- CoNi3Mn (space group I4mm): r2SCAN magnetization M 1.6 μB per atom
- Sc2CoO (space group R-3m), -2% [0001] uniaxial strain: PBEsol density of electronic states g(E) within roughly 0.2 eV on either side of the Fermi level 0.660 states/eV per atom, mean carrier speed at the Fermi energy 3.283 10⁵ m/s, strain energy per atom 3.160 meV/atom, axial stress under uniaxial loading (tensile positive) -4.180 GPa
- In4GeSb2Se (space group I-42m): r2SCAN bulk elastic modulus 45 GPa
- NiCuAg2Co2 (space group C2/m): PET-OMat-S (machine-learned potential) volume 13 Å³/atom
- In2Au4Sr (space group I4/mmm): r2SCAN density of electronic states g(E) within roughly 0.2 eV on either side of the Fermi level 0.285 states/eV per atom
- TiHfLi4Na4O8 (space group P-1): PBEsol (remark: doubtful) effective mass of electrons 2.03 m0
- PdPtSi2 (space group P21/m), biaxial ε∥ = +1.2%, (010) plane: AM05 density of electronic states g(E) within roughly 0.2 eV on either side of the Fermi level 0.258 states/eV per atom
- C8H7BrO2 (space group P-1): LDA (remark: doubtful) effective mass of electrons 6.44 m0
- HfNbSnS6 (space group R3): LDA (remark: doubtful: it includes the strain energy of another functional's geometry) enthalpy of formation -1.0 eV atom⁻¹
- NiAs-type barium oxide (space group P63/mmc), under 16 GPa pressure: PBEsol volume 17 Å³/atom
- Fe3Ir (space group P63/mmc): r2SCAN (remark: doubtful: a missing or small moment may come from starting with too little spin, or none) enthalpy of formation 0.4 eV atom⁻¹
- GaPt2Hg2 (space group P4/mbm): r2SCAN volumetric mass density 15.37 g cm⁻³, mean NN distance 2.614 Å, cell parameter a 6.596 Å, lattice parameter c 4.276 Å, smallest separation between any platinum atom and another atom 2.507 Å